Calculated properties

Calculations on MnIr3 (C2/m) with r2SCAN yield a (ρλ)_max (worst transport axis) of 17.3 ×10⁻¹⁶ Ω m².